Compound	Symmetry	System	Theory	Remark	Total magnetic moment per atom [μB/atom]	experimental value
TaCrIr6	P4/mmm	-	OFR2	-	0.18	-
ScNi5	P6/mmm	+6.75% shear strain between [1-100] and [11-20]	DFT-PBEsol	-	0.20	-
Ru3AlCo3	R3m	-	DFT (r2SCAN)	not the ground state	1.19	-
C8H32B6CrO2	P21/c	at 1.5 GPa	rVV10	not the ground state; doubtful: a reported test of magnetic order or of stability may not show what is said of it	0.08	-
CoPtCu5	Cm	ε_biax = +2% in the (001) plane, all other strains zero	DFT-PBEsol	-	0.25	-
NiFe	P42/mmc	started as Pmmm	r2SCAN+rVV10	-	1.78	Fe0.5Ni0.5 (alloy, Fm-3m): saturation moment per atom = 1.56 μB (single crystal, 300 K, disordered, volume magnetization)
Ag3VSe4	Ima2	-	DFT (r2SCAN)	-	0.06	-
K4NiP2	R-3m	-	DFT (r2SCAN)	not the ground state	0.29	-
InNi5	P-62m	-	DFT-PBEsol	-	0.22	-
NbCo2	P6_3/mmc	under uniaxial strain of -0.5% in the [0001] direction	HISS	-	1.54	-
TiTaFeCo	F-43m	-	mBEEF	-	0.48	-
CrF5	C2/m	on the lattice of MoF5	r2SCAN+D3(BJ)	-	0.17	-
V2AgO6	P-1	at 8 GPa	hybrid DFT (HSE06)	doubtful: the run may have ended in a false, metastable or unconverged electronic or spin state	0.01	-
Co2CuAl	P4/mmm	-	DFT-PBEsol	-	0.47	-
FeMoO4Cl	P4/nmm	-	rev-vdW-DF2+U	-	0.00	-
ScMnCl5	C2/c	spins up-up-down-down	hybrid DFT (HSE06)	-	0.00	-